First-principles data

| Compound | Space group | System | Method | Remark | Result |
|---|---|---|---|---|---|
| Zn<sub>7</sub>Al | Fm-3m | Hg replacing Al (HgAl), 1 of 4 replaced | HSE06 | - | electronic density of states near the Fermi level (within about 0.4 eV) 0.290 states/eV per atom |
| HfTaB<sub>4</sub> | P6/mmm | Zr replacing Hf (ZrHf), 1 of 4 replaced | PBEsol | doubtful | electronic density of states near the Fermi level (within about 0.4 eV) 0.231 states/eV per atom |
| CdZnSSe | Pmn2<sub>1</sub> | (110)-oriented surface, 14.0 Å thick | PBEsol+D3(BJ) | - | valence band maximum below the vacuum level 5.82 eV |
| MgHf<sub>2</sub>Ir<sub>3</sub> | P4/mmm | - | r2SCAN+SOC | doubtful: it includes the strain energy of another functional's geometry | formation energy per atom -0.87 eV atom⁻¹ |
| CaPdAuGa<sub>2</sub> | P4/nmm | (100)-oriented surface, 6.3 Å thick | r2SCAN+rVV10 | doubtful | electronic density of states near the Fermi level (within about 0.2 eV) 0.447 states/eV per atom |
| Sb4STe5 | Cm | sheet, 3 layers | HLE17 | doubtful | valence band maximum below the vacuum level 5.48 eV |
| Mo2GeSi3 | P4mm | - | r2SCAN+rVV10 | - | electronic density of states near the Fermi level (within about 0.2 eV) 0.075 states/eV per atom |
| VMo4 | C2/m | (010) surface, 4.4 Å film | PBEsol | - | E<sub>surf</sub> 3.08 J m⁻² |
| YSnSi | Fdd2 | - | PBEsol | - | crystallographic density D<sub>x</sub> 5.577 g/cm³; nearest-neighbor distance averaged over all atoms 2.760 Å; mean bond length at the Si site for 3-fold coordination 2.679 Å; mean bond length at the Sn site for 3-fold coordination 2.679 Å |
| GaS<sub>2</sub> | P-1 | isolated sheet, 2-layer stack | r2SCAN+D3(BJ) | - | CBM effective mass 0.36 m_0 |
| IrCo<sub>2</sub>Al | P4/mmm | - | MACE-MPA-0 (machine-learned potential) | doubtful: it relaxed to a cell whose proportions differ from the given one's by over 8% | cell volume per atom 12.3 A^3/atom |
| Ge<sub>3</sub>Si | Pmc2<sub>1</sub> | - | HSE06 | - | cell volume per atom 22.1 A^3/atom |
| La<sub>2</sub>InGa | P4/mmm | (110)-oriented surface, 10.7 Å thick | MS-PBEl | doubtful: it includes the strain energy of another functional's geometry | E<sub>surf</sub> 0.79 J m⁻² |
| Hf<sub>7</sub>TaC<sub>6</sub>N<sub>2</sub> | Cm | neutral Hf monovacancy (VHf) (site 7 of 7), supercell size: 48 atoms, reference: pure elements | PET-MAD-S 1.6 (machine-learned potential) | - | E<sub>f</sub> 7.14 eV |
| portlandite (CaH<sub>2</sub>O<sub>2</sub>) | - | neutral Ca monovacancy (VCa), periodic cell with 45 atoms | r2SCAN+D3(BJ) | doubtful: the result may have an error that comes from the set-up or the analysis | highest spin magnetic moment among all atomic sites 0.109 μB |
| TiCu<sub>3</sub>S<sub>4</sub> | I-42m | - | HSE06 | - | electronic density of states near the Fermi level (within about 0.4 eV) 0.593 states/eV per atom |
| Zr<sub>2</sub>GaN | R3m | (11-20)-oriented surface, 8.1 Å thick | PBEsol | - | vacuum work function 3.05 eV |
| Ag<sub>14</sub>MnAu | P-1 | - | r²SCAN | - | cell volume per atom 17.2 A^3/atom |
| Sc<sub>2</sub>TeSe | P-6m2 | - | PBEsol | - | electronic density of states near the Fermi level (within about 0.4 eV) 0.733 states/eV per atom |
| Co<sub>2</sub>Pt<sub>5</sub>Ni<sub>5</sub> | C2/m | neutral N interstitial (N<sub>i</sub>), supercell size: 36 atoms, reference: pure elements | PBEsol | - | E<sub>f</sub> 1.07 eV |
| SiSn | I-4m2 | - | MS-PBEl | - | electronic density of states near the Fermi level (within about 0.4 eV) 0.071 states/eV per atom |
| Rb3Mn2Br7 | I4/mmm | - | PBEsol | not the ground state | net magnetic moment μ 0.83 Bohr magnetons per atom |
| ScPtIn<sub>2</sub> | I4/mmm | (100)-oriented surface, 6.7 Å thick | PBEsol | - | E<sub>surf</sub> 1.06 J m⁻² |
| Rb2VCl3F | Immm | (100) surface, 6.3 Å film | AM05 | not the ground state | calculated energy band gap 0.00 eV |